Within WC, RhMo3V4 (#123) is found to have a density of electronic states g(E) within roughly 0.2 eV on either side of the Fermi level of 0.902 states/eV per atom.
Within r2SCAN+SOC, InPd2Hf (#123) (+1.5% [100] uniaxial strain, lateral dimensions fixed) is found to have a density of electronic states g(E) within roughly 0.2 eV on either side of the Fermi level of 0.465 states/eV per atom, a Fermi velocity averaged over the Fermi surface of 4.307 10⁵ m/s, a strain energy E_s of 2.201 meV/atom and a uniaxial stress (+ tensile, − compressive) of 2.574 GPa.